First-principles data

In (indium metal), slab model of the (110) surface, around 13 angstroms thick, outermost indium swapped out for tungsten by r2SCAN meta-GGA → density of states within about 0.2 eV of the Fermi level 1.002 states/eV per atom
Ag2 Au3, slab model of the (001) surface, film thickness ~7 Å, {110}-oriented with respect to the parent cubic axes by AM05 → work function 4.20 eV
Sb4S3Te3 [C2/m], (010) surface, 6.1 Å film by r2SCAN meta-GGA → calculated band gap 0.00 eV
Ni1 Ru1 [R-3m], (10-10)-oriented surface, thickness t = 6.0 Å by DFT (PBE) → surface energy 2.51 J/m²